First-principles data

Within PBEsol, alpha-tantalum hemicarbide is found to have a density of states within about 0.2 eV of the Fermi level of 0.243 states/eV per atom.
Ag₂LuO₄ (space group I4₁/a) was studied in r2SCAN, where its energy of formation equals -1.51 eV per atom.
InGaAl5As7 (space group R3m) was studied in PBEsol, where its transverse speed of sound in a polycrystal equals 2.970 km/s and its elastic Debye temperature equals 343.4 K.
Within PBEsol, hexagonal palladium silicide (+1.5% uniaxial strain parallel to [112̄0]) is found to have a density of states within about 0.2 eV of the Fermi level of 0.204 states/eV per atom, an energy relative to the unstrained cell of 1.043 meV/atom and a uniaxial stress, positive in tension of 1.484 GPa.
Cu2HgSiS2TeSe (space group P1) was studied in r2SCAN, where its energy of formation equals -0.35 eV per atom.
PtMnLaGe₂ (space group I4̄m2) (-1% (001) biaxial strain) was studied in HSE06, where its net moment equals 0.00 μB per atom.
Hg2CrAl3O8 (space group R-3m) was studied in M06-SX, where its calculated band gap equals 3.32 eV.
Ni₆CuW (space group P4/mmm) was studied in PBEsol (remark: without LO-TO splitting), where its top optical phonon equals 283 cm⁻¹.
Hf₄O (space group Pm3̄m) was studied in PBEsol, where its density of states within about 0.2 eV of the Fermi level equals 0.700 states/eV per atom, its shear modulus (Hill average) equals 86.74 GPa, its Young's modulus (Hill average) equals 218.8 GPa, its elastic constant C11 equals 243.1 GPa, its elastic constant C12 equals 107.3 GPa and its elastic constant C44 equals 102.2 GPa.
Zn₂HgBeS₄ (space group R3m) was studied in PET-OMAD-S (machine-learned potential), where its bulk modulus equals 72 GPa.
In₂Fe₅Cr (space group I4/mmm) was studied in r2SCAN (remark: doubtful), where its energy of formation equals 0.22 eV per atom.
Within rev-vdW-DF2, AsGaO₃ (space group P4mm) is found to have a volume of 11.9 Å³ per atom.
ordered Hf₂CTe₀.₅Se₀.₅ (space group P6̄m2) was studied in SevenNet-l3i5 (machine-learned potential), where its energy of formation equals -1.02 eV per atom.
Within PBEsol, Ta₂C₃ (space group Cmcm) is found to have a volume of 9.9 Å³ per atom.
Within HSE06+D3(BJ), ordered SnTe₀.₂₅S₁.₇₅ (space group P3m1) is found to have a mean electron mass of 0.43 electron masses.
TaHf₂Cu₆As₆ (space group P3̄1m) (+1.5% (112̄0) biaxial strain) was studied in r2SCAN, where its lattice constant a equals 6.779 Å, its lattice constant c equals 6.475 Å, its density equals 8.954 g/cm³, its mean distance to the nearest neighbour equals 2.466 Å, its shortest distance from As to its first shell of neighbours equals 2.401 Å and its longest distance from As to its first shell of neighbours equals 2.752 Å.
Within SevenNet-l3i5 (machine-learned potential), GaPd₂Ba (space group Pmmn) is found to have an energy of formation of -0.68 eV per atom.
Within r2SCAN, Sn₂AuAgCe₂ (space group P3m1) (lattice parameters set to Ce₂AgAuGe₂ values) (remark: doubtful: the cell isn't fully relaxed) is found to have a density of states within about 0.2 eV of the Fermi level of 0.544 states/eV per atom, a spin polarisation near the Fermi level of 88.16 % and a largest spin moment on one atom of 0.980 μB.
AuRuTi₄ (space group P4/mmm) was studied in r2SCAN, where its density of states within about 0.2 eV of the Fermi level equals 0.527 states/eV per atom.
Within PBEsol, silver(I) dichromate (space group C2/m) is found to have an energy of formation of -1.34 eV per atom. In experiments on Ag2Cr2O7 (P-1), the formation enthalpy is -1218 kJ/mol (298 K).
Within r2SCAN, SrCu6F8 (space group R-3) is found to have an energy of formation of -1.75 eV per atom.
Ti3Ir (space group Fm-3m) was studied in HSE06 (remark: not the ground state; without LO-TO splitting), where its top optical phonon equals 258 cm⁻¹.
In3BN2P2 (space group P3m1) (at 6 GPa) was studied in PBEsol, where its volume equals 15.9 Å³ per atom.
TiAgF6 (space group Fm-3m) was studied in r2SCAN-L, where its density of states within about 0.2 eV of the Fermi level equals 0.690 states/eV per atom.
CsCl-type strontia was studied in PBEsol+D3, where its hole mass (harmonic mean over directions) equals 0.679 m_e.
Within HSE06, SrNiCl6 (space group R-3) is found to have a calculated smallest direct gap of 2.019 eV, a shear modulus (Hill average) of 9.32 GPa, a Young's modulus (Hill average) of 24.53 GPa, an elastic constant C11 of 33.99 GPa, an elastic constant C12 of 11.88 GPa and an elastic constant C13 of 16.64 GPa.
ZnBa₂F₆ (space group I4/mmm) (-2% (110) biaxial strain) was studied in PET-OMAD-S+D3(BJ) (machine-learned potential), where its energy relative to the unstrained cell equals 3.366 meV/atom and its mean in-plane stress, positive in tension equals -1.877 GPa.
Cu₂W₃Ta (space group Cmmm) (+1.5% uniaxial strain parallel to [010]) was studied in PET-MAD-S 1.6 (machine-learned potential), where its energy relative to the unstrained cell equals 2.523 meV/atom and its uniaxial stress, positive in tension equals 3.694 GPa.
Within HSE06, Pb2HfSnO6 (space group Fm-3m) (remark: doubtful: it includes the strain energy of another functional's geometry) is found to have an energy of formation of -1.95 eV per atom.
Within PBEsol, La2Pd2Au3 (space group C2/m) (-0.75% biaxial strain in the (010) plane) is found to have a density of states within about 0.2 eV of the Fermi level of 0.436 states/eV per atom, an energy relative to the unstrained cell of 0.813 meV/atom and a mean in-plane stress, positive in tension of -0.802 GPa.
Within PBEsol, HgKN₃O₆ (space group R3) (remark: doubtful: two programs disagree under PBEsol) is found to have a mean electron mass of 0.41 electron masses.
Within HSE06, V₂NiMnO₇ (space group C2) (remark: not the ground state; doubtful: it relaxed to a cell whose proportions differ from the given one's by over 8%) is found to have a calculated band gap of 3.01 eV.